formula  space group  system  theory  density of states within about 0.2 eV of the Fermi level [states/eV per atom]
NbSi  P2$_1$3  (001) face, t$_{film}$ = 5.0 Å  r2SCAN meta-GGA  0.669
Ir2Rh  Immm  (001) surface, 16.2 Å film  DFT (PBEsol)  1.304